Calculated properties

clean AlN(10-10) surface, surface N atom (bonded to 3 Al, and to Ti of the adsorbate; level with the adsorbate-free surface's top heavy atom) beside the adsorbed product of the step Ti(NMe2)4 → Ti(NMe2)3* + NMe2*, surface coverage 1.08 nm⁻² by r2SCAN+rVV10 (remark: the product may have lower forms) => shortest N–Al bond length 1.87 angstrom, longest N–Al bond length 1.90 angstrom, surface–adsorbate N–Ti bond length 2.02 angstrom